Calculated properties

At the DD-PBE0 on HSE06 geometries level, the (Hf_Al + Vac_Al) complex in wurtzite AlN [P63mc] (charge 0, spin 1, about Cs symmetry, nucleus: Al with 4 N at 1.87 to 1.89 Å, 1.87 Å from the atom with the most spin, mean of 2 alike, the higher in isotropic coupling's size of 2 such) shows a quadrupole coupling eQVzz/h of ²⁷Al of 2.97 MHz and a net spin on the atom (in its Voronoi cell) of 0.000 electrons. According to DFT-HSE06, the (C_Al + Y_Al) complex in α-Al2O3 [R-3c] (charge 0, spin 1/2, about C1 symmetry, nucleus: Al with 6 O at 1.78 to 2.18 Å, 3.16 Å from the atom with the most spin, mean of 2 alike) (remark: the sign means little, as η is near 1) has a quadrupole coupling eQVzz/h of ²⁷Al of -8.43 MHz and a field-gradient asymmetry η of 0.93.